DFT results

With r²SCAN+rVV10, we obtain for the reaction Ru(dmbd)(CO)2* + H2 → Ru(dmbd)(CO)(H2)* + CO on noncrystalline HfO2 having OH at an areal density of 6.7 per nm², plus the surface species produced by Ru(dmbd)(CO)3 → Ru(dmbd)(CO)2* + CO (cell footprint 1.19 nm²) (remark: not checked against measurements; one patch of a glass that a learned potential made; the ligand could probably leave far faster unaided; the precursor's own reaction is doubtful) an activation barrier (from the adsorbed state) of 1.89 eV and a transition-state energy (relative to the separated reactants) of 1.76 eV.
With r²SCAN+rVV10, we obtain for the reaction O-H* + Ru(tmm)(CO)3 → O-Ru(CO)3(tmm·H)* (Ru(tmm)(CO)3 = tricarbonyl(trimethylenemethane)ruthenium) at a full inhibitor layer of butylphosphonic acid (bound by BuPO3H2 + OH* → PC4H10O3* + H2O; 3.8 per nm²), less one molecule per cell, on disordered RuO2 adlayer on Ru(0001) with surface OH coverage of 3.8 per nm² (model of native RuOx on Ru) (cell footprint 1.57 nm²) (remark: not checked against measurements; a surface atom is drawn up, over an unknown barrier; from a constrained structure, not a true saddle; one patch of a glass that a learned potential made; the reference layer relaxed to a lower form) an activation barrier (from the adsorbed state) of 3.66 eV.
Calculations on the reaction C4H9S* → C4H9* + S* at a full inhibitor layer of butanethiol (bound by BuSH → C4H9S* + ½ H2; 7.0 per nm²) on Rh(111) (clean surface) (cell footprint 0.99 nm²) with optB88-vdW//r²SCAN+rVV10 (remark: r2SCAN+rVV10 missed its lab check on layers' densities and losses; a lower path may exist; its electronic state is in doubt; r2SCAN+rVV10's magnetism here may be an artefact) yield an activation barrier of 1.45 eV.
Calculations on the reaction O-H* + Ru(dmbd)(CO)3 → O-Ru(CO)3(dmbd·H)* (Ru(dmbd)(CO)3 = tricarbonyl(2,3-dimethylbutadiene)ruthenium) on hydroxylated wz-ZnO(0001) slab with a bridging OH surface density of 5.6 nm⁻² (cell footprint 1.08 nm²) with r²SCAN+rVV10 (remark: this method missed its lab check on barriers; a lower path may exist; a lower, reacted state exists; the polar slab has an unscreened field) yield an activation barrier (from the adsorbed state) of 1.68 eV.
With optB88-vdW//r²SCAN+rVV10, we obtain for the reaction EtI → C2H4I* + H* (by C-H scission, with the H going to the surface's N; EtI = iodoethane) on bare TiN(100) (1.16 nm² cell) (remark: r2SCAN+rVV10 missed its lab check on barriers; a lower path may exist) an activation barrier (from the adsorbed state) of 1.19 eV and a transition-state energy (relative to the separated reactants) of 0.48 eV.
With HSE06-D3(BJ)//r²SCAN+rVV10, we obtain for the reaction O-H* + MoF6 → O-MoF5* + HF on hydroxylated rutile-type SnO2(110) with 4.7 μ1-OH and 4.7 μ2-OH per nm² (cell footprint 1.29 nm²) (remark: r2SCAN+rVV10 missed its lab check on barriers; a lower path may exist; a proton moves first, over the path's highest saddle; includes a surface proton's move; other bonds change too; sensitive to the slab's thickness) an activation barrier (from the adsorbed state) of 0.20 eV.
Calculations on the reaction [C5H7O2]* + Mo(C6H6)2 → [C5H7O2]Mo(C6H6)* + C6H6 at a full inhibitor layer of acetylacetone (enol) (bound by Hacac + NH2* → C5H7O2* + NH3; 3.4 per nm²) on non-crystalline Si3N4 with 4.3 surface NH2 and 4.3 surface NH per square nanometer (cell footprint 1.16 nm²) with r²SCAN+rVV10 (remark: not checked against measurements; from a constrained structure, not a true saddle; its edge-sharing tetrahedra may be unusually reactive; one patch of a glass that a learned potential made; the slab has a lower form; the top may be a constrained point on the way into the layer) yield an activation barrier (from the adsorbed state) of 1.71 eV.
Calculations on the reaction Ru(acac)2(CO)2 → Ru(acac)2(CO)* + CO* (Ru(acac)2(CO)2 = bis(acetylacetonato)dicarbonylruthenium) on Co(0001) (clean surface) (cell footprint 1.47 nm²) with r²SCAN+rVV10 (remark: this method missed its lab check on barriers; crowded by its periodic images; the adsorbed molecule has a nearly broken bond) yield an activation barrier (from the adsorbed state) of 1.11 eV.